DFT results

According to DFT-PBE, Sm<sub>2</sub>V<sub>12</sub>AlSi<sub>11</sub> in P-6m2, hexagonal has an E<sub>f</sub> of -0.4 eV/atom.

At the PBE+U level, TlMnZr<sub>2</sub>F<sub>11</sub> in C2/m, monoclinic shows an E<sub>f</sub> of -3.6 eV/atom.

At the DFT-r2SCAN level, PbSrHf<sub>2</sub>O<sub>6</sub> in Fm-3m, cubic (remark: doubtful: it includes the strain energy of another functional's geometry) shows an E<sub>f</sub> of -3.3 eV/atom.

According to vdW-DF-C09, Hf<sub>3</sub>ZrS<sub>8</sub> in P-4m2, tetragonal (remark: doubtful: it includes the strain energy of another functional's geometry) has an E<sub>f</sub> of -1.6 eV/atom.

According to DFT (LDA), carborundum in P-6m2, hexagonal has an E<sub>f</sub> of 1.0 eV/atom. Experiment gives SiC (cubic, beta, F-43m) a formation enthalpy of -65.3 kJ/mol (298.15 K).

At the SCAN level, tetragonal barium dioxide shows an E<sub>f</sub> of -2.2 eV/atom. When BaO2 (I4/mmm) is measured, the formation enthalpy is -629.7 kJ/mol (298 K).

According to PBE+U, Fe<sub>2</sub>S<sub>2</sub>O<sub>9</sub> in Fdd2, orthorhombic has an E<sub>f</sub> of -1.1 eV/atom.

At the optB86b-vdW level, Pt2CoCu9 in P4/mmm (remark: doubtful: it includes the strain energy of another functional's geometry) shows an E<sub>f</sub> of 0.0 eV/atom.

According to r2SCAN+rVV10, HfTi2Si2 in I4/mmm has an E<sub>f</sub> of -0.7 eV/atom.

At the SevenNet-0 (machine-learned potential) level, MgZn5Te6 in R3 shows an E<sub>f</sub> of -0.6 eV/atom.

At the DFT-PBEsol level, Ti<sub>3</sub>NbSi<sub>8</sub> in C222, orthorhombic shows an E<sub>f</sub> of -0.7 eV/atom.

According to DFT-r2SCAN, HfMo2ReS8 in P3m1 (remark: doubtful: it includes the strain energy of another functional's geometry) has an E<sub>f</sub> of -0.9 eV/atom.